{"formula": "dissociative electron attachment to gas-phase CFI3 yielding I⁻ and CFI2", "xc": "B2GP-PLYP-D3(BJ)//ωB97X-D3(BJ)", "remark": "not checked against measurements", "thermochemical threshold energy at 0 K [eV]": -1.08}
{"formula": "dipolar dissociation (DD) channel e⁻ + (CF3)2CHOH → F⁻ + [CF3CH(CF2)OH]⁺ + e⁻ (gas phase)", "case": "parent molecule: hexafluoroisopropanol", "xc": "CCSD(T)//ωB97X-D3(BJ)", "remark": "not checked against measurements", "thermochemical threshold energy at 0 K [eV]": 10.37}
{"formula": "process TaH2Cl2(g) + e⁻ → TaHCl2(g) + H⁺(g) + 2e⁻", "xc": "PBE0-D3(BJ)//ωB97X-D3(BJ)", "remark": "not checked against measurements", "thermochemical threshold energy at 0 K [eV]": 16.51}
{"formula": "the gas-phase dissociative ionization e⁻ + Zn(NCO) → Zn⁺ + NCO + 2 e⁻", "xc": "B2GP-PLYP-D3(BJ)//ωB97X-D3(BJ)", "remark": "not checked against measurements", "thermochemical threshold energy at 0 K [eV]": 11.36}
{"formula": "dipolar dissociation (DD) channel e⁻ + SiHClBr → H⁻ + [SiClBr]⁺ + e⁻ (gas phase)", "xc": "CCSD(T)//ωB97X-D3(BJ)", "remark": "not checked against measurements", "thermochemical threshold energy at 0 K [eV]": 10.71}
{"formula": "dissociative ionization of gaseous ZrCl4(AsH3) to ZrCl4⁺ + AsH3 + 2e⁻ by electron impact", "xc": "B2GP-PLYP-D3(BJ)//ωB97X-D3(BJ)", "remark": "not checked against measurements", "thermochemical threshold energy at 0 K [eV]": 11.73}
{"formula": "gas-phase dissociative ionization e⁻ + PH2Me → PHMe + H⁺ + 2 e⁻", "xc": "ωB97M-V//ωB97X-D3(BJ)", "remark": "not checked against measurements", "thermochemical threshold energy at 0 K [eV]": 16.89}
{"formula": "dissociative electron attachment to gas-phase AsHF2 yielding AsF2⁻ + H", "xc": "r2SCAN-D4//ωB97X-D3(BJ)", "remark": "not checked against measurements", "thermochemical threshold energy at 0 K [eV]": 1.74}